Task: estimate the r2SCAN-D4//ωB97X-D3(BJ) result for dissociative electron attachment to gas-phase MoOI2 yielding I⁻ and MoOI (remark: not checked against measurements).
Answer: thermochemical threshold energy at 0 K 0.16 eV

Task: estimate the B2GP-PLYP-D3(BJ)//ωB97X-D3(BJ) result for the gas-phase dissociative ionization e⁻ + SiH2(py) → SiH(py)⁺ + H + 2 e⁻ (py: pyridine) (remark: not checked against measurements).
Answer: thermochemical threshold energy at 0 K 8.84 eV

Task: estimate the r2SCAN-D4//ωB97X-D3(BJ) result for the gas-phase EI fragmentation WF(OH) + e⁻ → [W(OH)]⁺ + F + 2e⁻ (remark: not checked against measurements; a ground state's spin is unsure).
Answer: thermochemical threshold energy at 0 K 13.38 eV

Task: estimate the PBE0-D3(BJ)//ωB97X-D3(BJ) result for the gas-phase ion-pair formation e⁻ + GaMe3(PMe3) → GaMe2(PMe3)⁺ + CH3⁻ + e⁻ (remark: not checked against measurements).
Answer: thermochemical threshold energy at 0 K 7.83 eV

Q: What does PBE0-D3(BJ)//ωB97X-D3(BJ) give for the gas-phase dissociative ionization e⁻ + SiHF2I → SiHF2⁺ + I + 2 e⁻ (remark: not checked against measurements)?
A: The thermochemical threshold energy at 0 K is 11.82 eV.

Q: What does r2SCAN-D4//ωB97X-D3(BJ) give for dissociative electron attachment to gas-phase MoH(CO)3 yielding H⁻ and Mo(CO)3 (remark: not checked against measurements)?
A: The thermochemical threshold energy at 0 K is 1.04 eV.

Task: estimate the B2GP-PLYP-D3(BJ)//ωB97X-D3(BJ) result for the gas-phase dissociative ionization e⁻ + ZrCl4(NHMe2) → ZrCl4⁺ + HNMe2 + 2 e⁻ (remark: not checked against measurements).
Answer: thermochemical threshold energy at 0 K 12.46 eV

Task: estimate the B2GP-PLYP-D3(BJ)//ωB97X-D3(BJ) result for the gas-phase EI fragmentation ZrHCl + e⁻ → [ZrH]⁺ + Cl + 2e⁻ (remark: not checked against measurements).
Answer: thermochemical threshold energy at 0 K 11.82 eV

Q: What does ωB97M-V//ωB97X-D3(BJ) give for the gas-phase ion-pair formation e⁻ + LaEtCl2 → LaCl2⁺ + C2H5⁻ + e⁻ (remark: not checked against measurements)?
A: The thermochemical threshold energy at 0 K is 8.91 eV.

Task: estimate the B2GP-PLYP-D3(BJ)//ωB97X-D3(BJ) result for the gas-phase dissociative ionization e⁻ + Ir(acac)(CO)2 → Ir(acac)(CO) + CO⁺ + 2 e⁻ (acac: acetylacetonato) (remark: not checked against measurements).
Answer: thermochemical threshold energy at 0 K 17.20 eV

Q: What does CCSD(T)//ωB97X-D3(BJ) give for the gas-phase dissociative ionization e⁻ + Ga(allyl)Me2 → Ga(allyl)Me + CH3⁺ + 2 e⁻ (remark: not checked against measurements)?
A: The thermochemical threshold energy at 0 K is 13.03 eV.

Task: estimate the ωB97M-V//ωB97X-D3(BJ) result for the gas-phase dissociative electron attachment e⁻ + Pt(CO)2(SMe2) → Pt(CO)2⁻ + Me2S (remark: not checked against measurements).
Answer: thermochemical threshold energy at 0 K -0.10 eV

Q: What does CCSD(T)//ωB97X-D3(BJ) give for the gas-phase dissociative electron attachment e⁻ + TiEtCl → TiCl⁻ + C2H5 (remark: not checked against measurements)?
A: The thermochemical threshold energy at 0 K is 1.41 eV.

Q: What does ωB97M-V//ωB97X-D3(BJ) give for the gas-phase dissociative electron attachment e⁻ + SiHMe2Cl → SiMe2Cl + H⁻ (remark: not checked against measurements)?
A: The thermochemical threshold energy at 0 K is 3.25 eV.

Task: estimate the B2GP-PLYP-D3(BJ)//ωB97X-D3(BJ) result for the gas-phase dissociative ionization e⁻ + EtCOOH → CH3CH2CO2 + H⁺ + 2 e⁻ (parent molecule: propionic acid) (remark: this method's mean absolute error is over its lab check's limit).
Answer: thermochemical threshold energy at 0 K 18.20 eV

Task: estimate the ωB97M-V//ωB97X-D3(BJ) result for the gas-phase dissociative electron attachment e⁻ + Mo(iPrCp)2H2 → Mo(iPrCp)H2⁻ + iPrCp (remark: not checked against measurements; the double hybrid and the other functionals disagree; a ground state's spin is unsure).
Answer: thermochemical threshold energy at 0 K 3.85 eV

Task: estimate the r2SCAN-D4//ωB97X-D3(BJ) result for the gas-phase dipolar dissociation e⁻ + W(CO)4(OH2) → W(CO)4⁻ + H2O⁺ + e⁻ (remark: not checked against measurements).
Answer: thermochemical threshold energy at 0 K 11.38 eV

Q: What does ωB97M-V//ωB97X-D3(BJ) give for electron-impact cracking of AlH3(NH3) gas to AlH3⁺ + NH3 + 2e⁻ (remark: not checked against measurements)?
A: The thermochemical threshold energy at 0 K is 11.49 eV.

Q: What does r2SCAN-D4//ωB97X-D3(BJ) give for the gas-phase dissociative ionization e⁻ + Co(CO)(NO)(OH2) → Co(CO)(OH2) + NO⁺ + 2 e⁻ (remark: not checked against measurements)?
A: The thermochemical threshold energy at 0 K is 11.85 eV.

Task: estimate the PBE0-D3(BJ)//ωB97X-D3(BJ) result for the gas-phase dissociative electron attachment e⁻ + AlHMeCl → AlMeCl + H⁻ (remark: not checked against measurements).
Answer: thermochemical threshold energy at 0 K 2.78 eV

Task: estimate the B2GP-PLYP-D3(BJ)//ωB97X-D3(BJ) result for the gas-phase ion-pair formation e⁻ + SnMe3(Me-amd) → SnMe2(Me-amd)⁺ + CH3⁻ + e⁻ (Me-amd: N,N'-dimethylacetamidinato) (remark: not checked against measurements).
Answer: thermochemical threshold energy at 0 K 7.61 eV

Task: estimate the B2GP-PLYP-D3(BJ)//ωB97X-D3(BJ) result for the gas-phase DEA channel GeH2(OH)2 + e⁻ → GeH2(OH) + OH⁻ (remark: not checked against measurements).
Answer: thermochemical threshold energy at 0 K 2.73 eV

Q: What does CCSD(T)//ωB97X-D3(BJ) give for the gas-phase electron-impact dissociative ionization WSF3 + e⁻ → S⁺ + WF3 + 2e⁻ (remark: not checked against measurements; a large triples correction; a ground state's spin is unsure)?
A: The thermochemical threshold energy at 0 K is 15.16 eV.

Task: estimate the PBE0-D3(BJ)//ωB97X-D3(BJ) result for the gas-phase dissociative electron attachment e⁻ + SnMe3(iPr) → SnMe2(iPr)⁻ + CH3 (remark: not checked against measurements).
Answer: thermochemical threshold energy at 0 K 1.33 eV